DFT results

DFT (LDA) run on Pca2₁ ZrO2 with 3.12% Ba on cation sites, compensated by vacancies on 1.56% of O sites, lattice-matched to the polar phase's (111) plane under -1% biaxial strain, own minimum-energy orientation, cation disorder from a single Zr31BaO63 SQS (remark: not checked against measurements) finished: ΔE relative to the polar Pca2_1 film = 0.0 meV per formula unit
HSE06 ΔSCF on r2SCAN geometries run on amorphous InGaZnO4 with a low mass density of 5.53 g cm⁻³, O atom (neighbours Ga at 1.86 Å (which has 5 O), Zn at 2.08 Å (5 O), In at 2.25 Å (5 O); 3.36 Å from the defect) at an O vacancy holding one H (charge -1; as H on metal; the missing O was bonded to 3 In and 1 Ga; nearest metals Zn at 1.4 Å, In at 1.8 Å, In at 2.3 Å, Ga at 3.0 Å and Ga at 3.5 Å) (remark: not checked against measurements; a learned potential made the glass; metals trap two of the electrons, and in HSE06 such forms are almost never as stable as charge +1; includes a lasting rearrangement of the glass; without the cell's charged background, about 0.2 eV higher per unit of positive charge) finished: E_B(O 1s) − ⟨E_B(O 1s, defect-free film)⟩ = -1.30 eV
RPBE//rev-vdW-DF2 run on the reaction SiF4* → SiF3* + F* on Mo(321) precovered with 16.2 Si per nm², 1.11 nm² cell (remark: the surface itself rearranges) finished: reverse activation barrier from the separately adsorbed products = 1.52 eV
DFT-r2SCAN run on 3C-CSi, tungsten in an interstitial position (W_i) (remark: this charge state isn't settled) finished: Bader charge on W for defect charge state q = +2 = 0.66 e
r2SCAN+rVV10 on rev-vdW-DF2 geometries run on pristine (0001) facet of Co, ordered monolayer of the alcohol C4H10O (R-OH → RO* + ½ H2, R = butyl), molecular coverage 5.44 nm⁻², 2 per periodic cell (remark: not checked against measurements; uncertain by about 0.2 μB) finished: coating-induced spin moment change of the ferromagnetic slab = 0.3 μB per molecule
r2SCAN-D4//ωB97X-D3(BJ) run on reaction SnHI(g) + e⁻ → SnI⁺(g) + H⁻(g) + e⁻ (remark: not checked against measurements) finished: thermodynamic threshold (T = 0 K) = 8.79 eV
DFT-PBEsol run on Pca2₁ HfO2 with 6.25% Er on cation sites, compensated by vacancies on 1.56% of O sites, (001) layer strained biaxially by -2%, random alloy modelled by a single Hf30Er2O63 SQS, no domain walls, long axis as 1 and polarization direction as 3, fluorite taken as the nonpolar reference (remark: not checked against measurements) finished: effective thin-film piezoelectric coefficient d33,f (substrate-clamped, along the surface normal) = -1.79 pm/V
a collision-limit estimate on ωB97M-V//PBE0-D3(BJ) run on the gas-phase reaction [Mg(NH2)2]2 → 2 Mg(NH2)2 (remark: not checked against measurements) finished: upper bound on log10(k∞/s⁻¹) at 200 °C = -8.8, upper bound on log10(k∞/s⁻¹) at 300 °C = -3.9, upper bound on log10(k∞/s⁻¹) at 400 °C = -0.5
B2GP-PLYP-D3(BJ)//ωB97X-D3(BJ) run on the gas-phase ion-pair formation e⁻ + GaH2(SMe) → GaH2⁺ + SMe⁻ + e⁻ (remark: not checked against measurements) finished: thermodynamic threshold (T = 0 K) = 8.79 eV
scalar-relativistic r2SCAN run on an isolated pair of neutral Y atoms, lowest electronic state found finished: highest occupied molecular orbital energy at a separation of 1.3 Å = -3.98 eV, highest occupied molecular orbital energy at a separation of 1.4 Å = -3.52 eV, highest occupied molecular orbital energy at a separation of 1.5 Å = -3.00 eV, highest occupied molecular orbital energy at a separation of 1.6 Å = -2.66 eV, highest occupied molecular orbital energy at a separation of 1.8 Å = -2.34 eV, highest occupied molecular orbital energy at a separation of 2 Å = -2.49 eV
r2SCAN+rVV10 run on bare Ru(0001), reaction C5HF6O2* + H2 → Hhfac + H* at a full inhibitor layer of hexafluoroacetylacetone (enol) (bound by Hhfac → C5HO2F6* + ½ H2; 2.5 per nm²), 1.57 nm² cell (remark: this method missed its lab check on layers' densities and losses) finished: E_TS relative to the separated reactants = 0.17 eV, adsorbed-product state energy with respect to the isolated reactants = -0.70 eV, ΔE_r for non-interacting reactants going to non-interacting products = 1.77 eV, product desorption energy = 2.47 eV
HSE06 (relaxed in HSE06) run on interstitial H in amorphous In-Ga-Zn oxide (In:Ga:Zn = 4:2:3), mean over sites (remark: a learned potential made the glass; not checked against measurements; leaves out levels buried in the valence band, so may be too shallow; some of its traps are shallow in r2SCAN, and may ionise in a larger cell) finished: filled Kohn-Sham defect level relative to the conduction band minimum (charge -1, as a hydroxyl beside two trapped electrons) = -0.83 eV
ωB97M-V//r2SCAN+rVV10 run on Cr(CO)6 adsorbate on the (0001) surface of α-quartz SiO2 with a geminal silanol coverage of 9.7 per nm², not dissociated, surface concentration 0.70E14 cm-2 (remark: the same calculation in r2SCAN+rVV10 missed its lab check) finished: adsorption energy, negative when adsorption is favourable = -0.58 eV
DFT-r2SCAN run on F interstitial at the coincidence-site interface between Si-terminated CoSi2(111) and Ta-terminated WC-type TaN(0001), lowest-energy site, one solute atom per 0.86 nm², 7:12 surface unit cell match, twist angle 10.9°, TaN strain -2.2% and -2.2% (remark: an idealized interface, with no sites tried inside the TaN) finished: shortest F-Ta distance from the solute = 1.99 Å, shortest F-Si distance from the solute = 2.52 Å, shortest F-N distance from the solute = 2.54 Å, shortest F-Co distance from the solute = 2.60 Å, Bader charge of the fluorine solute = -0.80 e, V_Vor(F solute) = 10.9 Å3
DFT-HSE06 run on N2OSi2 (space group Cmc21), oxygen–vacancy defect pair (ON–VSi), charge 0, spin 1/2, about C1 symmetry, nucleus: Si with 1 O at 1.61 Å and 3 N at 1.69 to 1.79 Å, 2.51 Å from the atom with the most spin (remark: the isotropic part lacks core polarization) finished: eigenvalue of A(²⁹Si) closest to zero = -10.9 MHz, middle principal silicon-29 HFC value by magnitude = -11.9 MHz, silicon-29 hyperfine interaction along the principal axis of strongest coupling = -16.9 MHz
rev-vdW-DF2 run on pristine (111) facet of Cu, ordered monolayer of the thiol C8H18S (R-SH → RS* + ½ H2, R = octyl), molecular coverage 3.64 nm⁻², 1 per periodic cell (remark: this kind of calculation missed its lab check; without the metal adatoms that real thiolates bind; such tilts were far too large) finished: tilt angle of the tails relative to the surface normal = 53 degrees
DFT-HSE06 run on Si, germanium in an interstitial position (Ge_i), most stable geometry for each charge state finished: transition level ε(0/+2) measured from the VBM = 0.60 eV, pressure coefficient of the energy separation from the VBM up to the (+2/0) level = -4 meV/GPa, pressure coefficient of the (+2/0) transition level relative to the conduction band, as depth below the CBM = -14 meV/GPa
ωB97M-V//ωB97X-D3(BJ) run on gas-phase dissociation MoCl5(AsH3)⁺ (in loosely held pieces) → MoCl4(AsH3)⁺ + Cl (remark: not checked against measurements) finished: ΔE of dissociation at 0 K = 2.29 eV
DFT-r2SCAN run on β-Ga2O3 (C2/m) with Mo on 4.17% of the Ga sites (1.6×10²¹ cm⁻³), periodic array of neutral dopants, site beside 6 O, at the undoped r2SCAN lattice, no spin-orbit coupling (remark: not checked against measurements) finished: theoretical mean energy of the second-lowest majority-spin impurity band in the gap (above the valence band edge) = 2.71 eV, theoretical bottom of the second-lowest majority-spin impurity band in the gap (above the valence band edge) = 2.63 eV, theoretical top of the second-lowest majority-spin impurity band in the gap (above the valence band edge) = 2.77 eV, filling of the second-lowest majority-spin impurity band in the gap = 100 %, share on Mo of the second-lowest majority-spin impurity band in the gap = 79 %, projected weight on the molybdenum dopant's neighbours of the second-lowest majority-spin impurity band in the band gap = 14 %
HSE06 on r2SCAN geometries run on amorphous 5:1:3 indium-gallium-zinc oxide, O atom (neighbours Zn at 1.84 Å (which has 4 O), In at 2.07 Å (5 O), In at 2.12 Å (5 O); 3.06 Å from the defect) at an O vacancy holding one H (charge +1; as H on metal; the missing O was bonded to 3 In and 1 Zn; nearest metals In at 1.9 Å, In at 2.5 Å, In at 2.5 Å, Zn at 2.6 Å and In at 3.3 Å) (remark: such values missed their lab check; a learned potential made the glass; includes a lasting rearrangement of the glass) finished: electric quadrupole coupling constant C_Q of the O-17 nucleus = 5.35 MHz, η_Q = 0.27
ωB97M-V/C-PCM//B3LYP-D4 run on H3PO4-assisted attack of water on Si(OH)3-OAl(OH)2(H2O) (a cluster representing aluminum silicate) that breaks the Si–O bond in aqueous solution, 3 additional explicit H₂O, etchant at 1 mol L⁻¹, associative reaction path (remark: this method missed its lab check; includes the metal's uptake of water; the metal may hold too few waters; forms with a further bridge, which can be much lower, were left out) finished: TS4 Gibbs energy ΔG referenced to the separate reactants at 25 °C (Si–O bond rupture) = 67.1 kJ mol⁻¹, Gibbs free energy of the product complex relative to the separated reactants at 25 °C = 37.7 kJ mol⁻¹
RPBE run on diffusion of the N vacancy along the (10-12) twin boundary in WC-type TaN (remark: not checked against measurements) finished: [1-210] migration barrier = 2.23 eV, [10-1-1] migration barrier = 3.52 eV, lowest-direction migration energy relative to bulk = -1.54 eV, migration barrier in the easiest direction minus the bulk's, plus the segregation energy = -3.26 eV
r2SCAN+rVV10 run on hydroxyl-covered (0001) face of alpha-Al2O3 with 15.3 bridged OH groups/nm², band of the O-H stretch of hydrogen-bonded OH bonded to two Al (one mode per cell) at the reacting site before the step O-MoF5* + H2O → O-MoF4(OH)* + HF (earlier: MoF6 binds at O-H and loses F as HF), computational cell 1.4 nm² in area (remark: not checked against measurements) finished: infrared band strength per cell for out-of-plane polarisation = 51 km/mol
CCSD(T)//ωB97X-D3(BJ) run on gas-phase dissociative electron attachment e⁻ + Si(NHtBu) → Si⁻ + NHtBu (remark: not checked against measurements) finished: thermodynamic threshold (T = 0 K) = 2.77 eV